Within DFT-r2SCAN, Co substituting for Si in B20 NiSi (P213) (1 in 16) is found to have a ΔE_sub of -1.1 eV.
Within DFT-r2SCAN, a K atom occupying a Rb lattice site in Cs$_{3}$RbHg$_{2}$Sn$_{2}$ (Pm, No. 6) (substituted fraction x = 1/4) is found to have a ΔE_sub of 0.0 eV.
Within vdW-DF2, As substituting for S in WSTe (F-43m) (1 in 16) (remark: doubtful: it includes the strain energy of another functional's geometry) is found to have a ΔE_sub of 1.2 eV.
A Ge_Cu center in hexagonal Cu3Sn intermetallic (P63/mmc) (1 in every 18 substituted) was studied in DFT-r2SCAN (remark: doubtful), where its ΔE_sub equals 1.2 eV.
A Ru_Fe center in rhombohedral MnFe2Ni2 intermetallic (R-3m) (1 in every 14 substituted) was studied in DFT-PBEsol, where its ΔE_sub equals 0.3 eV.
Within DFT-HSE06, an Au_Ir center in monoclinic Y4RuIr intermetallic (C2/c) (1 in every 4 substituted) is found to have a ΔE_sub of 0.5 eV.
A Rb_Ba center in triclinic BaO7P2Zn (P-1) (1 in every 4 substituted) was studied in DFT-r2SCAN, where its ΔE_sub equals 5.7 eV.
A Hf_Gd center (6-fold site) in rhombohedral Gd7RuI12 (gadolinium ruthenium iodide) (R-3) (1 in every 14 substituted) was studied in SevenNet-0 (machine-learned potential), where its ΔE_sub equals 2.4 eV.
Within OFR2, a Cd_Au center (14-fold site) in monoclinic Au8Cu4Bi intermetallic (C2/m) (1 in every 16 substituted) (remark: doubtful: it includes the strain energy of another functional's geometry) is found to have a ΔE_sub of -0.4 eV.
A Ge_Ga center (8-fold site) in hexagonal Zr5Ga4 intermetallic (P63/mcm) (1 in every 16 substituted) was studied in r2SCAN+SOC, where its ΔE_sub equals -0.5 eV.
Within vdW-DF, a Li_Mg center in tetragonal MgAs2 (magnesium arsenide) (I4122) (1 in every 16 substituted) (remark: doubtful: it includes the strain energy of another functional's geometry) is found to have a ΔE_sub of 0.8 eV.
Within DFT-PBEsol, Sc substituting for Hf in HfRhCuAl (F-43m) (1 in 8) is found to have a ΔE_sub of -0.2 eV.
Within DFT (LDA), a Br_F center in cubic Rb2PbZnF6 (rubidium lead zinc fluoride) (Fm-3m) (1 in every 24 substituted) (remark: doubtful: it includes the strain energy of another functional's geometry) is found to have a ΔE_sub of 2.8 eV.
Within MACE-MPA-0 (machine-learned potential), a Zr_Y center (site 2 of 2) in monoclinic Y3SnTe2 (yttrium tin telluride) (C2/m) (1 in every 15 substituted) is found to have a ΔE_sub of 1.6 eV.
Within r2SCAN+rVV10+SOC, Pb substituting for Al (site 3 of 4) in ScHf3Al8 (P3m1) (1 in 24) (remark: doubtful: it includes the strain energy of another functional's geometry) is found to have a ΔE_sub of 1.9 eV.
An Au_Pt center in rhombohedral Ca2PtSi (calcium platinum silicide) (R3m) (1 in every 7 substituted) was studied in DFT (LDA) (remark: doubtful: it includes the strain energy of another functional's geometry), where its ΔE_sub equals 0.9 eV.
Within DFT-HSE06, Hf substituting for Ta (site 1 of 4) in Ta8Nb2C5 (P-1) (1 in 16) is found to have a ΔE_sub of 0.0 eV.
Within PET-OMat-S (machine-learned potential), Co substituting for Pd in MgPd2Cu (P4/mmm) (1 in 16) (remark: doubtful: it relaxed to a cell whose proportions differ from the given one's by over 8%) is found to have a ΔE_sub of 1.7 eV.
Within N12, a Sn_Al center in orthorhombic Pt2Al intermetallic (Pnma) (1 in every 8 substituted) is found to have a ΔE_sub of 1.3 eV.
Within DFT-PBEsol, an As_Si center in orthorhombic Pt3Si (1 in every 8 substituted) is found to have a ΔE_sub of 2.0 eV.
In substituting for Zn in Cd3ZnSe4 (P-43m) (1 in 4) was studied in DFT-r2SCAN, where its ΔE_sub equals 1.0 eV.
Within DFT-HSE06, a Hf_V center (13-fold site) in orthorhombic V2P (vanadium phosphide) (Pnma) (1 in every 16 substituted) is found to have a ΔE_sub of -0.4 eV.
A Pt_Rh center (site 1 of 2) in tetragonal Al2CoCrRh2Ti2 (P-4m2) (1 in every 8 substituted) was studied in mBEEF (remark: doubtful: it includes the strain energy of another functional's geometry), where its ΔE_sub equals -0.1 eV.
Cd substituting for Si in hexagonal diamond Si (P63/mmc) (1 in 48) was studied in SevenNet-l3i5 (machine-learned potential), where its ΔE_sub equals 1.3 eV.
Within r2SCAN+SOC, a Ge_Al center (6-fold site) in trigonal Cu2Al3 intermetallic (P-3m1) (1 in every 18 substituted) is found to have a ΔE_sub of 1.2 eV.
Within SevenNet-0 (machine-learned potential), a Mn_Fe center in cubic ScFe4Ga intermetallic (F-43m) (1 in every 16 substituted) is found to have a ΔE_sub of 0.2 eV.
Within DFT-r2SCAN, an In_Zn center in wurtzite-stannite Cu2S4SnZn (1 in every 4 substituted) is found to have a ΔE_sub of 1.3 eV.
A Fe_Co center in tetragonal CoGe2IrMn2Ti2 (P-4m2) (1 in every 4 substituted) was studied in PET-OMat-S (machine-learned potential), where its ΔE_sub equals 0.0 eV.
Within DFT-PBEsol, Al substituting for Ni in ZrNi2Si2 (I4/mmm) (1 in 10) is found to have a ΔE_sub of 0.9 eV.
A Ni_Co center in cubic NpCo2 intermetallic (Fd-3m) (1 in every 16 substituted) was studied in BEEF-vdW (remark: doubtful: it includes the strain energy of another functional's geometry), where its ΔE_sub equals -2.4 eV.
Within DFT-r2SCAN, an Ir_Si center in chalcopyrite As2SiZn (I-42d) (1 in every 8 substituted) (remark: doubtful) is found to have a ΔE_sub of 1.5 eV.
Within DFT-r2SCAN, a Se_N center in rhombohedral NOZr6 (R-3) (1 in every 4 substituted) is found to have a ΔE_sub of 2.5 eV.